Calculations on a single boron atom on the (100) face of gold with PBEsol (remark: not checked against measurements) yield an adsorption energy from the free atom (negative if bound) of -6.087 eV. Calculations on a single manganese atom on the (110) face of copper with r2SCAN+rVV10 (remark: this method missed its lab check on metal adatoms) yield an adsorption energy from the free atom (negative if bound) of -3.096 eV. With RPBE, we obtain for an isolated Mo adatom on Al(111) with 25% Ga in the top layer (remark: the same calculation in r2SCAN+rVV10 missed its lab check on metal adatoms; the adatom is only metastable, as it can enter the surface; the adatom is metastable, as it's lower once it enters or rearranges the surface; functionals disagree on its spin; the added element's arrangement is assumed) an adsorption energy from the free atom (negative if bound) of -2.979 eV.